Computed values

[r²SCAN+U] Al2O9V4 (C2/c), aluminum–vanadium anti-site defect pair, charge: 0: energy to exchange two nearby atoms = 0.04 eV
[r2SCAN] La4Si2O7S3 (I41/amd), La and Si on each other's sites, charge: 0 (remark: ends as another defect, in which an exchanged atom lies far from the site that it was given): energy to exchange two nearby atoms = 6.09 eV
[r2SCAN] CoNi7Si8 (P-1), cobalt–nickel anti-site defect pair, charge: 0: energy to exchange two nearby atoms = 0.00 eV
[r²SCAN+rVV10] Na8Sb4Sn (Fd-3m), sodium–tin anti-site defect pair, charge: 0: energy to exchange two nearby atoms = 1.67 eV
[r2SCAN] CaPtSi (P21/c), platinum–silicon anti-site defect pair, charge: 0: energy to exchange two nearby atoms = 1.65 eV
[r²SCAN+rVV10] AsGa4Sb3 (P-43m), arsenic–antimony anti-site defect pair, charge: 0: energy to exchange two nearby atoms = -0.15 eV
[r2SCAN] 1H-AlCaSi, aluminum–silicon anti-site defect pair, charge: 0: energy to exchange two nearby atoms = 0.53 eV
[r2SCAN] monoclinic Gd2O3 (C2/m), Gd and O on each other's sites, charge: 0 (remark: ends as another defect, in which an exchanged atom lies far from the site that it was given): energy to exchange two nearby atoms = 9.21 eV
[r²SCAN+rVV10] CeCs3Ho2Te6 (C2/m), cerium–holmium anti-site defect pair, charge: 0: energy to exchange two nearby atoms = 0.01 eV
[r2SCAN] MgPtSm (P-62m), magnesium–samarium anti-site defect pair, charge: 0: energy to exchange two nearby atoms = 1.01 eV
[r2SCAN] B2 RhAl (Pm-3m), Al and Rh on each other's sites, charge: 0: energy to exchange two nearby atoms = 4.34 eV
[r2SCAN] Al12Mn (Im-3), aluminum–manganese anti-site defect pair, charge: 0: energy to exchange two nearby atoms = 1.79 eV
[r2SCAN] EuPPd (P63/mmc), europium–palladium anti-site defect pair, charge: 0: energy to exchange two nearby atoms = 4.50 eV
[r2SCAN] CuMg3O4 (Cmmm), copper–magnesium anti-site defect pair, charge: 0: energy to exchange two nearby atoms = -0.45 eV
[r2SCAN] FeMo3S4 (P-1), iron–molybdenum anti-site defect pair, charge: 0: energy to exchange two nearby atoms = 1.81 eV
[r2SCAN] B19 PtV (Pmma), platinum–vanadium anti-site defect pair, charge: 0: energy to exchange two nearby atoms = 2.01 eV